Calculated properties

LaCuAgSi2 [I-4m2] by r2SCAN → ΔEf -0.5 eV per atom